Calculated properties

## potassium thorium sulfide K2Th2S5 (Cmce)
r²SCAN+rVV10 results
calculated least direct gap with spin-orbit coupling: 1.43 eV

## rubidium thallium thorium chloride RbTlThCl6 (P-31c)
r²SCAN+rVV10 results
calculated least direct gap with spin-orbit coupling: 4.21 eV

## strontium calcium uranium oxide SrCaU2O8 (R-3m)
r2SCAN meta-GGA results
calculated least direct gap with spin-orbit coupling: 2.50 eV

## AcTiO2N (P21)
r2SCAN meta-GGA results
calculated least direct gap with spin-orbit coupling: 1.28 eV